When S diffusion along the coincidence interface of Cu(111) with O-terminated α-quartz SiO2(0001) (4:1 surface unit cells, twist angle 0°, in-plane strain in SiO2 of 2.8% and 2.8%) is calculated with DFT-r2SCAN (remark: this method missed its lab check; an idealized interface), the activation energy Q for diffusion parallel to [-101], incl. any defect formation is 1.13 eV and the activation energy Q for diffusion parallel to [1-21], incl. any defect formation is 1.13 eV.
When SiH2Cl2 on clean Ge(111)-(2×2) with adatoms and rest atoms (coverage 0.60 per nm², reacted: split into SiH2Cl (on Ge) and Cl (on Ge), 1 Si-Cl bond opened) is calculated with ωB97M-V//r2SCAN+rVV10 (remark: the same calculation in r2SCAN+rVV10 missed its lab check; other products may be lower), the E_ads for reactive adsorption from the gas phase (negative if exothermic) is -1.57 eV.